Q: What does transition-state theory on optB88-vdW//r2SCAN+rVV10 give for tricarbonyl(cycloheptatriene)molybdenum adsorbed on a full inhibitor layer of (dimethylamino)trimethylsilane (bound by SiMe3(NMe2) + H* → SiC3H9* + C2H7N; 2.8 per nm²), less one molecule per cell, on amorphous SiO2 with 4.1 OH per 100 Å² of surface (1.45 nm² slab cell, gas phase at 10 Pa) (remark: not checked against measurements; one patch of a glass that a learned potential made; the slab has a lower form; with estimated vibrations)?
A: The base-10 logarithm of the equilibrium fractional coverage of the intact adsorbate at 250 °C, without reactions is -5.3.